Formula, Space group, System, Theory, Remark, Result
amorphous-phase Ga₂O₃, -, "O atom (bonded to 3 Ga; 3.14 Å from the defect) at an O vacancy holding one H (charge -1; as H on metal; the missing O was bonded to 3 Ga; nearest metals Ga at 1.7 Å, Ga at 1.9 Å, Ga at 2.3 Å, Ga at 3.4 Å and Ga at 3.6 Å)", HSE06 on r²SCAN geometries, "such values missed their lab check; a learned potential made the glass; metals trap two of the electrons, and in HSE06 such forms are almost never as stable as charge +1", quadrupole coupling C_Q of ¹⁷O 6.00 MHz
HfO₂ in the polar orthorhombic Pca2_1 phase, -, "biaxially strained (+2%) (101) film, monodomain state, direction 1 the long axis and direction 3 the polar axis, with P measured from fluorite", r²SCAN+rVV10, not checked against measurements, piezoelectric constant e33 -1.45 C/m²; piezoelectric constant e31 -2.27 C/m²; piezoelectric constant e32 -1.48 C/m²; piezoelectric constant e15 -0.34 C/m²; piezoelectric constant e24 0.65 C/m²
gaseous Ph⁺, -, "singlet, cation of: phenyl radical", ωB97X-D3(BJ), -, zero-point energy 2.342 eV
Ge(100)-2×1 saturated with one OH and one H per dimer (OH groups aligned on one side of the row), -, "band of the rock of CH2 bonded to C and N (mixed with the rock of CH3 bonded to C; the lower in wavenumber of 2 such; 2 modes per cell) at the reacting site after the step O-H* + Hf(NEtMe)4 → O-Hf(NEtMe)3* + HNEtMe, computational cell 1.3 nm² in area", DFT (PBEsol), "not checked against measurements; the product may have lower forms; rough, from few k-points", "infrared intensity (per cell, summed over both in-plane directions) 0.8 km/mol"
amorphous 1:3:2 indium-gallium-zinc oxide, -, "In atom (bonded to 5 O; to 6 O without the defect; 2.53 Å from the defect) at an O vacancy (charge +2; the missing O was bonded to 1 In, 1 Ga and 1 Zn; nearest metals Zn at 2.4 Å, In at 2.5 Å, Ga at 2.8 Å, Zn at 3.1 Å and Zn at 3.3 Å)", HSE06 on r²SCAN geometries, "such values missed their lab check, which had only other elements; a learned potential made the glass; the sign means little, as η is near 1", quadrupole coupling C_Q of ¹¹⁵In 145 MHz
gaseous MoCl(NMe2), -, name: chloro(dimethylamido)molybdenum, ωB97M-V//ωB97X-D3(BJ), not checked against measurements, vertical ionization energy 7.48 eV; adiabatic ionization energy 6.90 eV; vertical electron affinity 0.82 eV
gaseous AlMe2(O2CH), -, name: (formato)dimethylaluminium, ωB97X-D3(BJ), -, Al-C distance (center to ligand) 1.943 Å; Al-O distance (center to ligand) 1.939 Å; C-Al-C angle 126 degrees; C-Al-O angle 112 degrees; O-Al-O angle 68 degrees
reaction of adsorbed cyclo[CCH(O)CHCHCH] with adsorbed O to adsorbed cyclo[CCCH(O)CHCH] and OH on Ru(101̄5), -, -, harmonic transition-state theory on r²SCAN+rVV10//rev-vdW-DF2, the same calculation in rev-vdW-DF2 missed its lab check on barriers, "log10 of the forward rate constant in s⁻¹ (200 °C, per site at unit coverages) -2.4; log10 of the forward rate constant in s⁻¹ (300 °C, per site at unit coverages) 0.3; log10 of the forward rate constant in s⁻¹ (400 °C, per site at unit coverages) 2.2; log10 of the backward rate constant in s⁻¹ (300 °C, per site at unit coverages) 1.4"
"Pt(MeCp)Me3 adsorbed on Si(100)-(2×1), with one F on each dimer atom", -, "undissociated, 0.85 molecules/nm²", r²SCAN+rVV10, -, deformation energy of the surface 0.05 eV; deformation energy of the adsorbate 0.01 eV; interaction energy of the deformed adsorbate and surface -0.57 eV; nonlocal dispersion term of the adsorption energy -0.41 eV
"AlCl₃/Ni(100), clean surface", -, "undissociated, 1.04 molecules/nm²", r²SCAN+rVV10, "this method missed its lab check; at best metastable, as a reacted form is lower in r2SCAN+rVV10", adsorption energy (against half a free Al2Cl6 molecule) -1.96 eV
alpha-Al₂O₃, "R3̄c, rhombohedral", "Rh interstitial, charge +3, atom: O with 3 Al at 1.86 to 2.08 Å and 1 Rh at 1.95 Å, 1.9 Å from the defect", HSE06 ΔSCF on r²SCAN geometries, such values missed their lab check, core-level O 1s binding-energy shift (relative to the perfect crystal) 1.41 eV
gas-phase abstraction Ir(MeCp)(chd) + OH → Ir(cyclo[CH2CHCHCHCHCH])(MeCp) + H2O, -, "chd: 1,3-cyclohexadiene", PBE0-D3(BJ)//ωB97X-D3(BJ), the same calculation in ωB97M-V missed its lab check on transition metals' reaction enthalpies, reaction enthalpy at 298 K -117.1 kJ/mol
TaC, "Fm3̄m, cubic", "Mn diffusion by exchange with a vacancy, occupying the C lattice site, associated with a missing C atom", RPBE on r²SCAN geometries, not checked against measurements, solute-vacancy binding energy (positive if they attract) 0.10 eV
w-Al₀.₆₇Sc₀.₃₃N with 6.25% Si and 2.08% compensating vacancies on the cation sublattice, -, "zero stress, single Al₂₈Sc₁₆Si₃N₄₈ SQS, lowest-energy unconstrained switching path found, 48 f.u. reversed", HSE06 on r²SCAN+rVV10 geometries, -, theoretical band gap (at the transition state) 3.5 eV
amorphous In-Zn oxide (In:Zn = 1:3), -, "O atom (bonded to 1 In and 4 Zn; to 1 In and 3 Zn without the defect; 3.57 Å from the defect) at an O vacancy holding two H (charge +2; as one H on metal and a hydroxyl; the missing O was bonded to 2 In and 2 Zn; nearest metals Zn at 1.8 Å, Zn at 2.3 Å, In at 2.5 Å, In at 2.6 Å and Zn at 2.8 Å)", HSE06 on r²SCAN geometries, such values missed their lab check; a learned potential made the glass, quadrupole coupling C_Q of ¹⁷O 1.50 MHz
amorphous InGaZnO₄ generated with a cooling rate of 3 K/ps, -, "O atom (bonded to 1 In, 1 Ga and 1 Zn; 3.16 Å from the defect) at an O vacancy holding one H (charge +1; as H on metal; the missing O was bonded to 3 In; nearest metals In at 2.1 Å, In at 2.1 Å, In at 2.2 Å, Zn at 2.9 Å and Ga at 3.4 Å)", LAK on r²SCAN geometries, such values missed their lab check; a learned potential made the glass, quadrupole coupling C_Q of ¹⁷O 3.78 MHz
amorphous indium-gallium-zinc oxide with a cation ratio of In:Ga:Zn = 5:1:3, -, -, DFT (r2SCAN), a learned potential made the glass, mean coordination number of O 3.72
Y3Cu4Si4, Immm, "r2SCAN structure, axes a < b < c", LAK + Boltzmann transport with a constant relaxation time, the same calculation in r2SCAN missed its lab check on Hall coefficients for a constant mean free path; so anisotropic that a polycrystal's value can lie far from the mean, ordinary weak-field Hall coefficient at 295 K (negative if electron-like) (field along a) 3.95 ×10⁻¹⁰ m³/C; ordinary weak-field Hall coefficient at 295 K (negative if electron-like) (field along b) 1.17 ×10⁻¹⁰ m³/C; ordinary weak-field Hall coefficient at 295 K (negative if electron-like) (field along c) 9.64 ×10⁻¹⁰ m³/C; ordinary weak-field Hall coefficient at 295 K (negative if electron-like) (averaged over directions) 4.92 ×10⁻¹⁰ m³/C
CH₃CHC/β-Mo₂N(001) (mixed Mo/N termination), -, -, optB88-vdW//rev-vdW-DF2, the same calculation in rev-vdW-DF2 missed its lab check, formation energy (against CH4(g) and H2(g)) 1.77 eV
β-Si₃N₄(0001) with surface group densities of 6.0 nm⁻² (OH) and 6.0 nm⁻² (NH), -, "reaction O-H* + RuCpEt(CO)2 → O-Ru(C5H5)(CO)2* + C2H6 (RuCpEt(CO)2 = dicarbonyl(cyclopentadienyl)(ethyl)ruthenium), 1.50 nm² of surface per supercell", r²SCAN+rVV10, the slab has a lower form, length of the new Ru-O bond in the product 2.07 Å
SiH3(NMe2) adsorbed on bare α-MoO3(010), -, "undissociated, 0.77 molecules/nm²", rev-vdW-DF2//r²SCAN+rVV10, "not checked against measurements; the gap nearly closes, so it's sensitive to the cell and method; at best metastable, as a reacted form is lower in r2SCAN+rVV10", adsorption energy (negative if bound) -0.51 eV
"single hydrogen atom at an oxygen vacancy site in amorphous In-Ga-Zn oxide, cation ratio In:Ga:Zn = 1:1:2", -, "charge state q = -1, H with one Ga neighbor at 1.61 Å, Zn neighbors at 1.84 and 2.18 Å and the closest O 2.39 Å away", DFT (r2SCAN), a learned potential made the glass; this method's wavenumbers just missed their lab check, highest harmonic wavenumber of H 1719 cm-1; Bader charge of H -0.45 e
Hf₀.₅Zr₀.₅O₂ (polar orthorhombic Pca2₁) doped with Lu on 6.25% of the cation sublattice and charge-balanced by vacancies on 1.56% of O sites, -, "zero stress, single Hf₁₅Zr₁₅Lu₂O₆₃ SQS, homogeneous polarization switching via the tetragonal phase", r²SCAN+rVV10, -, mean travel of the anions relative to the cations 0.539 Å; effective charge of an anion over its travel -1.96 e
the gas-phase protolysis MoF6 + N2H4 → Mo(NH2NH)F5 + HF, -, -, transition-state theory with Eckart tunneling on CCSD(T)//ωB97X-D3(BJ), "the same calculation in ωB97M-V missed its lab check on rates; its basis overbinds saddles with such heavy atoms, so the barrier is probably too low", "log10 of the rate constant in cm³ molecule⁻¹ s⁻¹ (100 °C, high-pressure limit) -17.5; log10 of the rate constant in cm³ molecule⁻¹ s⁻¹ (200 °C, high-pressure limit) -16.7; log10 of the rate constant in cm³ molecule⁻¹ s⁻¹ (300 °C, high-pressure limit) -16.2; log10 of the rate constant in cm³ molecule⁻¹ s⁻¹ (400 °C, high-pressure limit) -15.8"
wurtzite Al0.75Sc0.25N with Si on 4.17% of the cation sites and C on 4.17% of the anion sites, -, "stress-free, one quasi-random Al34Sc12Si2C2N46 cell", r²SCAN+rVV10, -, mean Born effective charge of N (perpendicular to c) -2.74 e; mean Born effective charge of N (along c) -2.89 e; mean Born effective charge of C (perpendicular to c) -2.49 e; mean Born effective charge of C (along c) -3.15 e
gaseous Ta(NtBu)(NEt2)3, -, name: (tert-butylimido)tris(diethylamido)tantalum (TBTDET), binary-encounter-Bethe (BEB) theory on Hartree-Fock orbitals with an ωB97M-V threshold, not checked against measurements; Hartree-Fock's electronic state may differ from DFT's, peak total electron-impact ionization cross section 55.3 Å²; electron energy at the peak of the ionization cross section 76 eV
dissociation of gaseous CH₃CF=CH₂ into CH₂CFCH₂ and H, -, parent molecule: 2-fluoropropene, B2GP-PLYP-D3(BJ)//ωB97X-D3(BJ), not checked against measurements, bond dissociation energy at 0 K 3.73 eV
4H-SiC, "P6₃mc, hexagonal", "substitutional Zn impurity at the Si site, 4H polytype, charge 0, spin 1, on the hexagonal site of Si, about Cs symmetry, nucleus: C with 4 Si at 1.89 to 1.90 Å, 2.95 Å from the atom with the most spin", r²SCAN on HSE06 geometries, in a test radical the isotropic part was over 25% off the all-electron value, isotropic ¹³C hyperfine coupling a 7.28 MHz; axial ¹³C hyperfine coupling b (A∥ = a + 2b) 2.87 MHz
wurtzite Al0.75Sc0.25N with Gd on 16.7% of the cation sites, -, "stress-free, one quasi-random Al28Sc12Gd8N48 cell, uniform polarization reversal through the layered hexagonal structure", DFT (r2SCAN), not checked against measurements, "switching barrier 151.1 meV per formula unit; energy of the reversed state relative to the start, with the dopants left in place -3.2 meV per formula unit"
HfO₂ (polar orthorhombic Pca2₁) doped with Sr on 3.12% of the cation sublattice and charge-balanced by vacancies on 1.56% of O sites, -, "(111) film, equibiaxial strain 0%, one SQS realization, cell contents Hf₃₁SrO₆₃", r²SCAN+rVV10, -, density 10.311 g/cm³; effective polar phonon frequency 306 cm-1
oxidation of the Ge–Si bond in the SiGe cluster model Ge(SiH₃)(OH)₂-SiH₃ by HO₂⁻ in water, -, "multistep oxidation pathway, [etchant] = 1 M, without additional explicit water", LC-ωPBE-D3(BJ)/SMD//B3LYP-D4, "this method missed its lab check; the change with temperature is unreliable; with so few waters the separated reactants lie too high, so the etchant seems too reactive; ωB97M-V's barriers for Ge and SiGe are far above those from measured etch rates", "log10 of the Eyring rate per bond in s⁻¹ (80 °C, 1 mol/L of etchant) 5.1"
LaAg2Si2, I4/mmm, r2SCAN structure, DFT (r2SCAN), -, "product ρλ of resistivity and mean free path (constant mean free path, along a) 21.5 ×10⁻¹⁶ Ω m²; product ρλ of resistivity and mean free path (constant mean free path, along c) 18.6 ×10⁻¹⁶ Ω m²; product ρλ of resistivity and mean free path (constant mean free path, from the conductivity's mean over directions) 20.5 ×10⁻¹⁶ Ω m²"